DFT results

TiK₂F₆ (space group P-3m1) by HSEsol => computed band gap 7.1 eV
R8 Si, (0001) biaxial strain, ε = -2% by PET-MAD-S 1.6 (machine-learned potential) => energy relative to the unstrained structure 9.571 meV/atom, average in-plane stress (tensile positive) -4.255 GPa
NiNd₂Si₃ (space group P-6m2) by DFT-r2SCAN (remark: doubtful: it includes the strain energy of another functional's geometry) => formation energy per atom -0.7 eV/atom
Mg2Co3Fe3C2 (space group P-4m2) by DFT-r2SCAN => volume 11 Å3/atom
Ti₂N₂O (space group I4/mmm) by DFT-r2SCAN (remark: doubtful) => effective mass of electrons 0.32 mₑ
Fe4B3 (space group C2/c) by DFT-PBE => density of states within about 0.4 eV of the Fermi energy 0.599 states/eV per atom, spin polarisation near the Fermi level -30.71 %, largest atomic spin magnetic moment 1.885 μB
Pb₄CuSe₄S₄ (space group R3m) by DFT-PBE => density of states within about 0.4 eV of the Fermi energy 0.537 states/eV per atom
Hf₃CaBa₂O₉ (space group Amm2), +1.2% [100] uniaxial strain by DFT-PBE => volume 15 Å3/atom
VSnGe₂ (space group Pmm2), in the unit cell of SnSiGe₂ by DFT-PBEsol (remark: doubtful) => magnetic moment per atom 0.2 Bohr magnetons per atom
ZnPbSSe (space group Pmm2) by DFT-PBEsol => volume 28 Å3/atom
ordered ZnSe₀.₅Te₀.₅ (space group R3m) by PET-MAD-S 1.6+D3(BJ) (machine-learned potential) => volume 25 Å3/atom
Sc2GaAlO6 (space group Cm), -1.5% uniaxial strain along [100] by DFT-PBEsol => volume 10 Å3/atom